| Compound | Symmetry | Functional | Formation energy from the elements [eV per atom] |
|---|---|---|---|
| Cu5In | P-6m2, No. 187 | DFT-LDA | 0.25 |
| Ti3Nb3W2Al4 | I4/mmm, No. 139 | r2SCAN-L | -0.25 |